r²SCAN run on CuPd2Ca2 (space group Fdd2, #43) finished: shortest Pd–Cu distance = 2.53 Å, shortest Ca–Pd distance = 3.00 Å